Within PBEsol (partly with r2SCAN force constants) + T-matrix and Boltzmann transport, an As_Hf center in monoclinic HfO₂ (P2₁/c) (q = +1, defect density 1×10²⁰ cm⁻³, without phonon-carrier scattering, orientational average) (remark: the same calculation in r2SCAN missed its lab check on dopants that give free carriers; the defect's scattering is probably a little low; the host's anharmonic force constants fit less well than usual) is found to have a lattice thermal conductivity at 300 K (free paths limited by boundaries to 20 nm) of 4.70 W/(m K), a lattice thermal conductivity at 300 K (free paths limited by boundaries to 100 nm) of 7.15 W/(m K) and a lattice thermal conductivity at 300 K (free paths limited by boundaries to 1000 nm) of 9.93 W/(m K).
Within r2SCAN + T-matrix and Boltzmann transport, a Ni_Si center in Si-I (defect charge -1, spin moment 1 μ_B, 1×10²⁰ defects per cm³, phonon-electron scattering not included) (remark: this method missed its lab check on dopants that give free carriers; leaves out scattering by the defect's spin or reorientation; rough, as its electronic state depends on the k-points; sensitive to a small gap between the defect's levels) is found to have a lattice thermal conductivity at 300 K (with only the defect's mass change) of 120 W/(m K) and a lattice thermal conductivity at 300 K (with only the defect's force-constant change) of 48.9 W/(m K).
Within PBEsol (partly with r2SCAN force constants) + T-matrix and Boltzmann transport, a Te_C center in diamond (C) (+1 charge state with 1 unpaired e⁻, excluding scattering by free carriers) (remark: the same calculation in r2SCAN missed its lab check on dopants that give free carriers; leaves out scattering by the defect's spin or reorientation; rough, as it's largely extrapolated to long waves; from a small supercell, whose images affect the defect strongly) is found to have a lattice thermal conductivity at 300 K (1e21 defects/cm³) of 67.7 W/(m K).
A Cd_Ga center in beta-Ga₂O₃ (octahedrally coordinated Ga site, q = -1, defect density 1e20 cm⁻³, without phonon-carrier scattering, orientation-averaged) was studied in PBEsol (partly with r2SCAN force constants) + T-matrix and Boltzmann transport (remark: the same calculation in r2SCAN missed its lab check on dopants that give free carriers; the defect's scattering is probably a little low), where its lattice thermal conductivity at 300 K (free paths limited by boundaries to 20 nm) equals 5.10 W/(m K), its lattice thermal conductivity at 300 K (free paths limited by boundaries to 100 nm) equals 7.81 W/(m K) and its lattice thermal conductivity at 300 K (free paths limited by boundaries to 1000 nm) equals 11.5 W/(m K).
Within r2SCAN + T-matrix and Boltzmann transport, a Niᵢ center in wurtzite ZnO (charge state +2, 2 unpaired electrons, free-carrier scattering neglected, directionally averaged) (remark: this method missed its lab check on dopants that give free carriers; the defect's scattering is probably a little low; leaves out scattering by the defect's spin or reorientation) is found to have a lattice thermal conductivity at 300 K (1e17 defects/cm³) of 48.0 W/(m K), a lattice thermal conductivity at 300 K (1e18 defects/cm³) of 47.6 W/(m K), a lattice thermal conductivity at 300 K (1e19 defects/cm³) of 43.9 W/(m K), a lattice thermal conductivity at 300 K (1e20 defects/cm³) of 28.9 W/(m K) and a lattice thermal conductivity at 300 K (1e21 defects/cm³) of 11.8 W/(m K).
An As_O center in ZnInGaO₄ (R3m) (ordered structure, O site coordinated by 1 Ga and 3 Zn, neutral charge state, 1 unpaired electron, defect concentration 1×10²⁰ cm⁻³, directionally averaged) was studied in HSE06 (partly with r2SCAN force constants) + T-matrix and Boltzmann transport (remark: the same calculation in r2SCAN missed its lab check; leaves out scattering by the defect's spin or reorientation; the real, disordered material conducts heat much less well), where its lattice thermal conductivity at 300 K (free paths limited by boundaries to 20 nm) equals 4.42 W/(m K), its lattice thermal conductivity at 300 K (free paths limited by boundaries to 100 nm) equals 6.48 W/(m K) and its lattice thermal conductivity at 300 K (free paths limited by boundaries to 1000 nm) equals 9.38 W/(m K).
A Fe_Zn center in sphalerite ZnTe (neutral defect with 4 unpaired electrons) was studied in r2SCAN + T-matrix and Boltzmann transport (remark: this method missed its lab check; leaves out scattering by the defect's spin or reorientation), where its lattice thermal conductivity at 300 K (1e17 defects/cm³) equals 18.1 W/(m K), its lattice thermal conductivity at 300 K (1e18 defects/cm³) equals 18.1 W/(m K), its lattice thermal conductivity at 300 K (1e19 defects/cm³) equals 18.0 W/(m K), its lattice thermal conductivity at 300 K (1e20 defects/cm³) equals 17.0 W/(m K) and its lattice thermal conductivity at 300 K (1e21 defects/cm³) equals 12.2 W/(m K).
Be on Sn's site in rutile SnO2 (P42/mnm) (charge -2, Be relaxed off the site, no free-carrier scattering, averaged over directions) was studied in HSE06 (partly with r2SCAN force constants) + T-matrix and Boltzmann transport (remark: the same calculation in r2SCAN missed its lab check on dopants that give free carriers; the defect's scattering is probably a little low), where its lattice thermal conductivity at 300 K (1e17 defects/cm³) equals 47.7 W/(m K), its lattice thermal conductivity at 300 K (1e18 defects/cm³) equals 47.3 W/(m K), its lattice thermal conductivity at 300 K (1e19 defects/cm³) equals 43.7 W/(m K), its lattice thermal conductivity at 300 K (1e20 defects/cm³) equals 28.4 W/(m K) and its lattice thermal conductivity at 300 K (1e21 defects/cm³) equals 11.3 W/(m K).